formula & system & theory & remark & result \\
\hline
polar orthorhombic (Pca21) ZrO2 with uncompensated vacancies on 3.12% of the O sites & (111) film at +2% biaxial strain, Zr32O62 cell, uniform polarization reversal with the polar and spacer layers swapping roles & r2SCAN+rVV10 & not checked against measurements & energy barrier for polarization reversal 31.1 meV per formula unit; ΔE between final and initial polarization states, E_final − E_initial, with dopants kept on their original sites 14.2 meV per formula unit; half the switched polarization along c 48.8 μC cm⁻²; out-of-plane spontaneous polarization 27.8 μC cm⁻² \\
wz-ZnO with La and compensating vacancies on 8.33% and 4.17% of the cation lattice sites, respectively & unstressed, one Zn42La4O48 SQS, uniform polarity inversion across the flat-layer hexagonal state & r2SCAN+rVV10 & not checked against measurements & energy barrier for polarization reversal 120.7 meV per formula unit; ΔE between final and initial polarization states, E_final − E_initial, with dopants kept on their original sites 17.0 meV per formula unit; half the switched polarization along c 87.5 μC cm⁻² \\
polar orthorhombic (Pca21) ZrO2 with Eu on 6.25% of the cation sites and compensating vacancies on 1.56% of the O sites & zero stress, single Zr30Eu2O63 SQS, homogeneous polarization switching via the tetragonal phase & DFT (PBEsol) & not checked against measurements & energy barrier for polarization reversal 29.0 meV per formula unit; ΔE between final and initial polarization states, E_final − E_initial, with dopants kept on their original sites 15.8 meV per formula unit; half the switched polarization along c 48.3 μC cm⁻² \\
polar orthorhombic (Pca21) ZrO2 with Sr on 6.25% of the cation sites and Ta on 12.5% of the cation sites & fully relaxed, one Zr26Ta4Sr2O64 SQS, uniform shift-across (SA) switching path through Pbcm, O passing through the cation planes & DFT (r2SCAN) & not checked against measurements & energy barrier for polarization reversal 146.1 meV per formula unit; ΔE between final and initial polarization states, E_final − E_initial, with dopants kept on their original sites 2.3 meV per formula unit; half the switched polarization along c 74.8 μC cm⁻² \\
wurtzite AlN with 16.7% In and 16.7% La on the cation sublattice & fully relaxed, one Al32In8La8N48 SQS, lowest unconstrained polarization switching pathway found for 48 f.u. & DFT (PBEsol) & not checked against measurements & energy barrier for polarization reversal 46.4 meV per formula unit \\
Hf0.5Zr0.5O2 (Pca2₁) doped with Ti at 12.5% of the cation sublattice & 0% biaxially strained (111) film, disorder represented by a single Hf14Zr14Ti4O64 SQS, concerted polarization flip, polar and spacer layers exchanging roles & DFT (r2SCAN) & not checked against measurements; another path to the same state is lower & energy barrier for polarization reversal 32.9 meV per formula unit \\
wurtzite-type GaN with lutetium substituted on 33.3% of the cation sites & (0001) film, -3% biaxial strain, one Ga32Lu16N48 SQS, lowest-barrier unconstrained switching path found, 48 f.u. & DFT (r2SCAN) & not checked against measurements & energy barrier for polarization reversal 71.0 meV per formula unit \\
Hf0.75Zr0.25O2 (Pca2₁) doped with Ge at 6.25% of the cation sublattice & zero stress, single Hf23Zr7Ge2O64 SQS, homogeneous polarization switching via the tetragonal phase & HSE06 on r2SCAN+rVV10 geometries & not checked against measurements & energy barrier for polarization reversal 32.2 meV per formula unit \\